Calculated properties

- loss of one H atom from adsorbed SiHI3 to the surface, forming SiI3* and H*, on Si-terminated WSi2(112) in the tetragonal phase: harmonic transition-state theory on rev-vdW-DF2 (remark: this method missed its lab check on barriers; a pose with a barely broken bond is lower; further bonds break past the saddle) log10 of the forward rate constant in s⁻¹ at 200 °C 12.2, log10 of the forward rate constant in s⁻¹ at 300 °C 12.4, log10 of the forward rate constant in s⁻¹ at 400 °C 12.5
- cubic diamond (C), Ga_C, N_defect = 1e20 cm^-3, charge state -1, free-carrier scattering omitted: HSE06 (partly with r2SCAN force constants) + T-matrix and Boltzmann transport (remark: the same calculation in r2SCAN missed its lab check on dopants that give free carriers) lattice thermal conductivity reduction at room temperature 76 %, excess thermal resistivity at room temperature 1.2 m K/kW
- NbN [P-6m2, #187], Co_Nb: PBEsol on r2SCAN geometries (remark: not checked against measurements) heat of solution of cobalt (references: bulk Co and bulk Nb) 3.52 eV
- O vacancy in amorphous In–Ga–Zn–O with a cation ratio In:Ga:Zn of 3:1:1, averaged over O sites coordinated by 4 In: DFT (r2SCAN) (remark: a learned potential made the glass; not checked against measurements) energy relative to the mean O site, charge state +2 0.07 eV